Calculated properties

## acetic acid adsorbed on fluorinated α-Al2O3(1-102), with 8.2 terminal F and 8.2 bridging F per nm², coverage 0.82 per nm², intact
r²SCAN+rVV10 results
remark: the surface is metastable, as it has a lower form; a bond of the surface opens
shortest O_ads–Al_surf bond distance: 1.76 Å
shortest O-H···F hydrogen bond length, from adsorbate H to acceptor F: 1.61 Å
largest change in C-O bond length on adsorption: -0.071 Å
largest change in O-H bond length on adsorption: 0.029 Å
largest change in C-C bond length on adsorption: -0.025 Å